Simulation summary

| Formula | Symmetry | Functional | Remark | Excess enthalpy over a mechanical mixture of Pm GaAl and Pm InAl [meV atom⁻¹] |
|---|---|---|---|---|
| InGaAl2 | Pm | DFT-r2SCAN | doubtful: the cell and its end members may not have kept one structure | 31.76 |